Calculated properties

Crystal  Symmetry  System  Functional  Result
rhombohedral PbSn  R-3m, rhombohedral  -  LDA  D(E) averaged from about 0.2 eV below to about 0.2 eV above E_F 0.127 states/eV per atom
NbCuZn  Cmcm  -  PBEsol  D(E) averaged from about 0.2 eV below to about 0.2 eV above E_F 0.698 states/eV per atom; modulus of rigidity (Hill average) 64.94 GPa; E_VRH 172.7 GPa; unscreened plasma energy averaged over polarisation directions 3.961 eV; mean ρ_0 × λ over crystal directions 12.03 10⁻¹⁶ Ω m²; ν_H 0.330
tetragonal Mg4ZnAl  I422, tetragonal  -  PBEsol  D(E) averaged from about 0.2 eV below to about 0.2 eV above E_F 0.395 states/eV per atom; unscreened plasma energy averaged over polarisation directions 6.732 eV; ω_p (basal plane) 6.488 eV; unscreened plasma frequency along c 7.195 eV; mean ρ_0 × λ over crystal directions 11.03 10⁻¹⁶ Ω m²; ρ_0λ within the basal plane 11.66 10⁻¹⁶ Ω m²
Y2Mn2FeCoGe4  C222  -  MVS  D(E) averaged from about 0.2 eV below to about 0.2 eV above E_F 0.546 states/eV per atom; spin polarization near E_F -48.19 %; maximum spin magnetic moment on a single atom 3.647 μ_B
tetragonal RhPt2Sn  P4/mmm, tetragonal  +2.4% uniaxial strain along [110], other dimensions held  optB88-vdW  D(E) averaged from about 0.2 eV below to about 0.2 eV above E_F 0.687 states/eV per atom; mean carrier speed at the Fermi energy 2.810 10⁵ m/s
trigonal HfTiBS  P-3m1, trigonal  -  MVS  D(E) averaged from about 0.2 eV below to about 0.2 eV above E_F 0.422 states/eV per atom
rhombohedral Pd2NiSn4  R-3m, rhombohedral  -  PBEsol  D(E) averaged from about 0.2 eV below to about 0.2 eV above E_F 0.373 states/eV per atom; modulus of rigidity (Hill average) 37.37 GPa; E_VRH 100.6 GPa; elastic stiffness c11 146.9 GPa; elastic stiffness c12 97.18 GPa; elastic stiffness c13 77.55 GPa
rhombohedral NiAl4  R-3m, rhombohedral  -  PBEsol  D(E) averaged from about 0.2 eV below to about 0.2 eV above E_F 0.376 states/eV per atom